| Compound | Space group | Functional | Energy of Ni²⁺'s ³T2 band [eV] | Energy of Ni²⁺'s ³T1(F) band [eV] | Energy of Ni²⁺'s ³T1(P) band [eV] |
|---|---|---|---|---|---|
| Zn₉Ge₈Ta₂O₃₀ | R3̄, rhombohedral | NEVPT2 | 0.79 | 1.36 | 3.05 |